With DFT (LDA), we obtain for the (100) surface of Sc5Bi in Cmmm (4.5 Å film) a work function of 2.73 eV.
Calculations on the (110) facet of Ag1 La1 Y1 Zn1 in P4mm (10.2 Å slab) with EV93 yield a work function of 2.75 eV.
Calculations on the (101) facet of Co1 Rh1 Ti4 in P4/mmm (11.4 Å slab) with DFT (r2SCAN) yield a work function of 3.21 eV.
Calculations on the (10-10) surface of La2Cu3Si in P63/mmc (14.3 Å film) with DFT (PBEsol) yield a work function of 2.49 eV.
Calculations on a sheet of PdZrWSe6 in Cm (1 layer) with rVV10 (remark: doubtful) yield a work function of 5.52 eV.
With DFT (LDA), we obtain for the (001) facet of Cr2 Pt8 V1 in Immm (17.3 Å slab) a work function of 5.22 eV.
With DFT (r2SCAN), we obtain for the (110) facet of Ag1 Al3 Y4 in P4/mmm (10.0 Å slab) a work function of 3.33 eV.
Calculations on the (110) facet of Ga1 Mn2 Zn1 in Fm-3m (6.2 Å slab) with DFT (r2SCAN) yield a work function of 4.48 eV.
Calculations on the (010) facet of Rh1 Sr1 Zn1 in Pnma (9.0 Å slab) with optB88-vdW yield a work function of 3.31 eV.
Calculations on the (001) facet of Bi1 Nb1 Zr3 in C2/m (11.0 Å slab) with HSEsol yield a work function of 4.19 eV.
Calculations on the (010) facet of Ag7 Au2 Ga2 in C2/m (4.0 Å slab) with DFT (PBEsol) (remark: doubtful) yield a work function of 4.42 eV.
With DFT (PBEsol), we obtain for the (10-10) facet of Au1 Cu2 Hf3 Zn3 in P-62m (12.0 Å slab) a work function of 3.96 eV.
With SOGGA, we obtain for the (001) surface of Rh2Ni3 in Immm (6.4 Å film) a work function of 4.70 eV.
With DFT (PBEsol), we obtain for a (100)-oriented film of Fe1 Hf4 (film thickness ~12 Å) a work function of 3.66 eV.
With mBEEF, we obtain for the (10-10) facet of Co1 Ru3 in P6_3/mmc (9.1 Å slab) (remark: doubtful) a work function of 4.86 eV.
Calculations on the (010) facet of Ag1 Cu5 in Cmmm (16.4 Å slab) with DFT (LDA) yield a work function of 4.67 eV.
Calculations on the (10-10) facet of Al1 Co5 in P-62m (11.2 Å slab) with hybrid DFT (HSE06) (remark: doubtful: the cells may be in different spin or electronic states, so their differences needn't come from the stated change) yield a work function of 4.45 eV.
Calculations on the (100) facet of Co5 Fe1 Ni2 in I4/mmm (5.2 Å slab) with DFT (PBEsol) yield a work function of 4.89 eV.
Calculations on the (010) facet of B2 Rh2 Sr1 in Fddd (9.3 Å slab) with DFT (PBEsol) yield a work function of 3.92 eV.
With hybrid DFT (HSE06), we obtain for the (100) surface of ZrS in P4/nmm (8.9 Å film) a work function of 3.13 eV.
With DFT (r2SCAN), we obtain for the (001) facet of Hf2 Sn1 in I4/mmm (19.2 Å slab) a work function of 3.94 eV.
Calculations on a (010)-oriented film of Ni1 Pt3 W1 (around 14 Å in thickness, indices relative to the ordered structure's axes, outermost Pt exchanged for Au) with DFT (r2SCAN) yield a work function of 5.24 eV.
With DFT (r2SCAN), we obtain for the (111) facet of Co3 Cr1 in Pm-3m (4.0 Å slab) (remark: doubtful: the cells may be in different spin or electronic states, so their differences needn't come from the stated change) a work function of 4.92 eV.
With optB88-vdW, we obtain for the (10-10) facet of Ni1 P1 Rh1 in P-62m (15.3 Å slab) a work function of 5.04 eV.
Calculations on the (110) surface of Ti2Pd3 in Cmcm (8.9 Å film) with DFT (r2SCAN) yield a work function of 3.94 eV.
With DFT (r2SCAN), we obtain for a (0001)-oriented film of Ru3 Ta1 (film thickness ~9 Å) a work function of 4.55 eV.
With hybrid DFT (HSE06), we obtain for a (10-11)-oriented film of Fe3 Ga2 (approx. thickness 8 Å, Ru instead of the outermost Fe) (remark: doubtful) a work function of 4.33 eV.
With MS-PBEl, we obtain for the (001) surface of YbAuIn2 in Cmcm (15.0 Å film) a work function of 3.95 eV.
Calculations on the (11-20) facet of C2 Ga1 Ge1 Ta4 in P-6m2 (6.3 Å slab) with DFT (r2SCAN) yield a work function of 4.00 eV.
With hybrid DFT (HSE06), we obtain for a (100)-oriented film of Al1 Au2 La1 Zn1 (film thickness ~8 Å) a work function of 3.63 eV.
Calculations on the (11-20) surface of Hf2ZnC in R-3m (4.9 Å film) with DFT (LDA) yield a work function of 3.29 eV.
With DFT (r2SCAN), we obtain for the (001) facet of Al1 Au2 Pd2 in I4/mmm (9.0 Å slab) a work function of 4.97 eV.